Calculated properties

At the PET-OMAD-S (machine-learned potential) level, RuGa in R-3m shows a shear modulus (Hill average) of 89.59 GPa, a Young's modulus (Hill average) of 234.8 GPa, an elastic constant C11 of 296.9 GPa, an elastic constant C12 of 161.2 GPa, an elastic constant C44 of 108.0 GPa and a Poisson's ratio (Hill average) of 0.310.
At the DFT (PBEsol) level, TlCl in Fm-3m (on the lattice of CsCl) shows a shear modulus (Hill average) of 2.00 GPa, a Young's modulus (Hill average) of 5.15 GPa, an elastic constant C11 of 4.25 GPa, an elastic constant C12 of 3.95 GPa and an elastic constant C44 of 5.95 GPa. When unstrained TlCl (Pm-3m) is measured, the shear modulus is 9.3 GPa and the Young's modulus is 25 GPa.
According to DFT (PBEsol), NaCl-type CsF has a shear modulus (Hill average) of 10.95 GPa, a Young's modulus (Hill average) of 28.80 GPa, an elastic constant C11 of 50.36 GPa, an elastic constant C12 of 13.88 GPa and an elastic constant C44 of 7.68 GPa. In the lab, CsF (Fm-3m) shows a shear modulus of 9.61 GPa (NaCl structure, polycrystal, 298 K, Voigt-Reuss-Hill average of single-crystal constants, from single-crystal elastic constants), a Young's modulus of 25.41 GPa (NaCl structure, polycrystal, 298 K, Voigt-Reuss-Hill average of single-crystal constants, from single-crystal elastic constants), a C11 of 44.06 GPa (NaCl structure), a C12 of 13.8 GPa (NaCl structure) and a C44 of 7.03 GPa (NaCl structure, single crystal, 298 K, adiabatic, ultrasonic).
At the DFT (PBEsol) level, GeSi7 in P3m1 shows a shear modulus (Hill average) of 59.45 GPa, a Young's modulus (Hill average) of 146.4 GPa, an elastic constant C11 of 180.3 GPa, an elastic constant C12 of 52.81 GPa and an elastic constant C13 of 35.97 GPa.
According to DFT (PBEsol), PbHgF4 in P4/mmm, No. 123 has a shear modulus (Hill average) of 12.48 GPa, a Young's modulus (Hill average) of 35.78 GPa, a highest zone-centre vibration of the computed cell of 345.7 cm⁻¹ and a Poisson's ratio (Hill average) of 0.433.
At the PET-OMAD-S (machine-learned potential) level, SnSc3C in Pm-3m, No. 221 shows a shear modulus (Hill average) of 82.94 GPa, a Young's modulus (Hill average) of 196.2 GPa, an elastic constant C11 of 231.7 GPa, an elastic constant C12 of 38.98 GPa, an elastic constant C44 of 75.04 GPa and a highest zone-centre vibration of the computed cell of 547.1 cm⁻¹.
According to DFT (PBEsol), PtS in P4_2/mmc, No. 131 has a shear modulus (Hill average) of 33.90 GPa, a Young's modulus (Hill average) of 94.56 GPa, an elastic constant C11 of 212.0 GPa, an elastic constant C12 of 66.06 GPa and an elastic constant C13 of 139.8 GPa.
At the DFT (PBEsol) level, InGa2As3 in I-4m2 shows a shear modulus (Hill average) of 35.19 GPa, a Young's modulus (Hill average) of 89.06 GPa, an elastic constant C11 of 116.3 GPa, an elastic constant C12 of 25.90 GPa, an elastic constant C13 of 47.11 GPa and an elastic constant C33 of 96.88 GPa.